Simulation summary

crystal; symmetry; case; functional; remark; result
Co₅Pt₂Pd; I4/mmm; ruthenium substitutional on cobalt (next to 6 Co, 2 Pd and 4 Pt), substitution level 1/20; r²SCAN; -; "density of states within about 0.4 eV of the Fermi level 0.812 states/eV per atom; spin polarisation near the Fermi level -62.53 %; largest spin moment on one atom 2.192 μB"
W₅Si₃; C2/c; rhenium substitutional on tungsten (6-fold site), substitution level 1/20; GGA-PBEsol; -; substitution energy 0.14 eV
La₃V₂N₆(1 0 1) surface; I4/mmm; slab thickness = 3.8 Å; GGA-PBEsol; -; density of states within about 0.2 eV of the Fermi level 0.646 states/eV per atom
ordered Mg₀.₂Zn₀.₈Sc; P4/mmm; -; vdW-DF-cx; -; theoretical band gap 0.00 eV
Y₂InGaAl₃N₇; Cm; -; HSE; -; "mean distance from In to its 4 nearest neighbours 2.145 Å; mean distance from Y to its 4 nearest neighbours 2.219 Å"
ordered ScGa₂.₅Al₀.₅; Pbam; neutral scandium monovacancy, vs. pure elements, 32 atoms/cell; r²SCAN; doubtful; defect formation energy 2.21 eV
IrNiO₄(0 0 1) surface; P2/c; slab thickness = 10.0 Å; HISS; -; net moment 0.17 μB per atom
Cd₂ZnS₃; Cm; selenium substitutional on sulfur (site 5 of 6), substitution level 1/18; r²SCAN; -; "lattice constant a 15.01 Å; lattice constant b 4.035 Å; lattice constant c 9.674 Å; mean distance from the doped site to its 4 nearest neighbours 2.528 Å; change in volume per atom 0.813 %"
K₄MgCdSn₂; P6̄m2; -; PET-MAD-S 1.6 (machine-learned potential); without LO-TO splitting; top optical phonon 199 cm⁻¹
Y₄ScS₄; I4/m; -; PET-MAD-S 1.6 (machine-learned potential); -; energy of formation -2.03 eV per atom
AgCuF₆; R3̄; gold substitutional on copper, substitution level 1/4; PBEsol+U; -; "net spin moment of the cell 1.997 μB; largest spin moment on one atom 0.922 μB"
Ti₂VO₅; C2/c; neutral oxygen interstitial, vs. pure elements, 32 atoms/cell; r2SCAN+D3(BJ); doubtful: it includes the strain energy of another functional's geometry; defect formation energy -0.61 eV
Hf₅Rh₄Zn(1 1 0) surface; P4/mmm; slab thickness = 9.3 Å; HISS; -; theoretical band gap 0.00 eV
CrB-type NiB; -; -; PBEsol+DMFT; -; "largest lasting moment of a d shell in the paramagnet 0.049 μB; largest instantaneous moment of a d shell 1.054 μB; mass enhancement of the quasiparticles 1.167"
NbIr₃; P6₃/mmc; -; r2SCAN+SOC; -; energy of formation -0.67 eV per atom
YScIn2N4; P4mm; -; HSE; -; "theoretical smallest direct gap 1.709 eV; hole mass (harmonic mean over directions) 0.668 m_e"